Calculated properties

HISS gives a pair made of vanadium on the silicon site and hydrogen at an interstitial site in 4H-SiC in P63mc, #186 (k configuration on the Si sublattice, M(q = -1) = 1 μ_B, M(q = -2) = 2 μ_B) (remark: this method missed its lab check) a trap level Et − Ev (−1/−2) of 2.57 eV and a trap depth Ec − Et (−1/−2) of 1.11 eV. DD-RSH-CAM predicts that potassium on the hafnium site (K_Hf) in ZrHfO4 in P-1, #2 (atomically ordered alloy) has a trap level Et − Ev (−1/−3) of 2.40 eV and a trap depth Ec − Et (−1/−3) of 4.12 eV. r²SCAN gives a silver substitutional (Ag_C) in cubic diamond (C) (net magnetization 3 μB (q = 0), 2 μB (q = -1)) (remark: the spin is unsure; this method missed its lab check) a trap level Et − Ev (0/−1) of 2.90 eV and a trap depth Ec − Et (0/−1) of 1.46 eV. DD-r2SCAN predicts that gallium on the tin site (Ga_Sn) in rutile SnO2 (M_tot = 2 μ_B at q = +1, M_tot = 1 μ_B at q = 0, metastable state at q = 0) has a trap level Et − Ev (+1/0) of 1.08 eV and a trap depth Ec − Et (+1/0) of 2.91 eV.